Calculated properties

At the ωB97X-D3(BJ) level, the gas-phase protolysis Pt(acac)2 + HI → Pt(acac)I + Hacac (Hacac: acetylacetone (enol), acac: acetylacetonate) shows a Pt–O interatomic distance for the bond that reacts in the first reactant of 1.99 Å, a Pt-O Mayer BO (reacting bond, reactant 1) of 1.21, a Hirshfeld charge q_Pt in reactant 1 of 0.34 e, a d(H–I) of the reacting bond in the second reactant of 1.61 Å and a Mayer bond order of the second reactant's reacting hydrogen–iodine bond of 0.99.
According to r2SCAN+rVV10 on rescaled r2SCAN geometries, the chlorine interstitial (Cl_{i}) in zirconium nitride in Fm-3m (most stable site, Cl takes a site of N and pushes that atom out, Cl next to 4 N and 6 Zr, host N displaced off the lattice sites, Cl taken from HCl with release of H2) (remark: not checked against measurements; the small cell strains the interstitial, raising its energy) has an E_sol (no ZPE) of 7.25 eV and an energy of solution corrected for zero-point vibrations using r2SCAN frequencies of 7.26 eV.
At the B2GP-PLYP-D3(BJ)//ωB97X-D3(BJ) level, gas-phase MgBr(OH) fragmenting into Mg(OH) and atomic bromine (remark: not checked against measurements) shows a dissociation energy at 0 K of 4.13 eV.
At the r2SCAN + Boltzmann transport with a constant mean free path level, Hf4CuP in P4/mcc (r²SCAN geometry) (remark: this method missed its lab check; the bands' parts of the mean Hall coefficient nearly cancel, so unequal scattering could change even its sign) shows an ordinary Hall coefficient for B ∥ a and ωcτ ≪ 1 at 295 K (RH < 0 for electrons) of 1.69 ×10⁻¹⁰ m³/C, a 295 K low-field ordinary Hall coefficient (B along c, electrons negative, holes positive) of 2.03 ×10⁻¹⁰ m³/C and an ordinary ⟨RH⟩ (295 K, B → 0, orientation average) of 1.80 ×10⁻¹⁰ m³/C.